Simulation summary

Within HSE06, Z phase (NbCrN) is found to have an electronic density of states near the Fermi level (within about 0.4 eV) of 0.287 states/eV per atom.
Within r²SCAN, AgPtB (silver platinum boride) (space group P-6m2, No. 187) (2:2 superlattice) is found to have an electronic density of states near the Fermi level (within about 0.4 eV) of 0.276 states/eV per atom.
Within HSE06, Li2WS3 (lithium tungsten sulfide) (space group R-3c, No. 167) is found to have an electronic density of states near the Fermi level (within about 0.4 eV) of 0.356 states/eV per atom.
Within revTPSS, intermetallic Zr2Co (space group I4/mmm, No. 139) is found to have an electronic density of states near the Fermi level (within about 0.4 eV) of 0.979 states/eV per atom, a spin polarization around the Fermi energy of -8.65 % and a largest on-site spin moment of 1.260 μB.
intermetallic ZnCoPd6 (space group P-3m1, No. 164) (2:2 superlattice) was studied in HSE06, where its electronic density of states near the Fermi level (within about 0.4 eV) equals 0.603 states/eV per atom, its spin polarization around the Fermi energy equals -52.01 % and its largest on-site spin moment equals 2.423 μB.
Within LDA, A15 Mo3Ge is found to have an electronic density of states near the Fermi level (within about 0.4 eV) of 0.493 states/eV per atom.
AgAu6In (space group P-6m2) was studied in LDA (remark: doubtful: the k-mesh, or the interpolation on it, may be too coarse), where its electronic density of states near the Fermi level (within about 0.4 eV) equals 0.280 states/eV per atom.
Within r²SCAN+D4, In2Au4BiSb (space group Amm2) (1 + 1 superlattice) is found to have an electronic density of states near the Fermi level (within about 0.4 eV) of 0.369 states/eV per atom.
intermetallic Fe6AlGa (space group P4/mmm, No. 123) (1:1 superlattice) was studied in HSE06 (remark: doubtful: the cells may be in different spin or electronic states, so their differences needn't come from the stated change), where its electronic density of states near the Fermi level (within about 0.4 eV) equals 0.415 states/eV per atom, its spin polarization around the Fermi energy equals -43.03 % and its largest on-site spin moment equals 2.924 μB.
Y2Si3Ge3 (space group C2/m, No. 12) (2:2 superlattice) was studied in GGA-PBEsol, where its electronic density of states near the Fermi level (within about 0.4 eV) equals 0.342 states/eV per atom.
TiS2 (space group P63/mmc) was studied in LDA, where its electronic density of states near the Fermi level (within about 0.4 eV) equals 0.528 states/eV per atom.
Within r²SCAN+rVV10, LiCoIrSi (lithium cobalt iridium silicide) (space group F-43m, No. 216) (1:1 superlattice) is found to have an electronic density of states near the Fermi level (within about 0.4 eV) of 0.401 states/eV per atom.
Within BEEF-vdW, Nb2Co2SiGe (space group Pmc21, No. 26) (4:4 superlattice) is found to have an electronic density of states near the Fermi level (within about 0.4 eV) of 0.588 states/eV per atom.
Within AM05, LaSc3As4 (space group Cmmm) is found to have an electronic density of states near the Fermi level (within about 0.4 eV) of 0.163 states/eV per atom.
Within rSCAN, MnCoNi2 (space group P4/mmm) is found to have an electronic density of states near the Fermi level (within about 0.4 eV) of 0.734 states/eV per atom, a spin polarization around the Fermi energy of -34.67 % and a largest on-site spin moment of 3.421 μB.
Within r²SCAN, Fe4RbKSe4 (iron rubidium potassium selenide) (space group P4/mmm, No. 123) (1:1 superlattice) is found to have an electronic density of states near the Fermi level (within about 0.4 eV) of 0.608 states/eV per atom, a spin polarization around the Fermi energy of -43.74 % and a largest on-site spin moment of 3.087 μB.